PBE gives PtCoCuNi5 (I212121) an average distance from Cu to its 12 nearest neighbors of 2.553 Å.